EV93 predicts that the (010) surface of MgZn3O4 (P21/m) (7.5 Å film) has an ionization energy of 4.17 eV.
SG4 predicts that the (010) face of Ga5NPAs3 (#8) (film thickness 7.6 Å) has an ionization energy of 5.05 eV.
PBEsol+D3 predicts that the (010) face of anticotunnite Li2O (film thickness 9.3 Å) has an ionization energy of 3.88 eV.
rSCAN predicts that the (11-20) face of Ca2NBr (#166) (film thickness 7.3 Å) has an ionization energy of 3.19 eV.